When a freestanding (101)-oriented HfO2 thin film 8 cation layers thick, cut from the ferroelectric orthorhombic Pca2_1 phase (polar axis c, with 3 × (O replaced by NH) on each face per 36 Å² cell) is calculated with r2SCAN+rVV10 (remark: not checked against measurements; it may have no barrier to the lower form; only metastable), the layer-averaged cation Bader charge (cation layer 1, numbered from the positive face of the polarisation) is 2.47 e, the layer-averaged cation Bader charge (cation layer 2, numbered from the positive face of the polarisation) is 2.58 e, the layer-averaged cation Bader charge (cation layer 3, numbered from the positive face of the polarisation) is 2.64 e, the layer-averaged cation Bader charge (cation layer 4, numbered from the positive face of the polarisation) is 2.66 e, the layer-averaged cation Bader charge (cation layer 5, numbered from the positive face of the polarisation) is 2.66 e and the layer-averaged cation Bader charge (cation layer 6, numbered from the positive face of the polarisation) is 2.66 e.